HSE predicts that Ti on Hf's site next to interstitial Li in monoclinic HfO2 (P21/c) (charge 0, spin 1/2, about C1 symmetry, nucleus: Hf with 7 O at 2.06 to 2.26 Å, 3.39 Å from the atom with the most spin) (remark: hardly checked against measurements for such a metal; the isotropic part lacks core polarization) has an A_iso(¹⁷⁷Hf) of 5.62 MHz and a dipolar ¹⁷⁷Hf hyperfine coupling constant T (A∥ = a_iso + 2T) of 0.22 MHz.